Simulation summary

K4Bi2Si2O7(CO3)2 (R-3m) by r2SCAN+rVV10 (remark: or more) -> hole mass in the heaviest direction 50 mₑ
Mg9Zn2O10(OH)F (P2/m, monoclinic) by r2SCAN+rVV10 (remark: or more) -> hole mass in the heaviest direction 50 mₑ
Mg2ZnBeTe4 (I-4, tetragonal) by r2SCAN+rVV10 -> hole mass in the heaviest direction 0.73 mₑ, holes' distance to the next band at their edge 0.00 eV, holes' least distance to the next band, among the states near their edge 0.00 eV, distance from the holes' edge to the other spin's 0.00 eV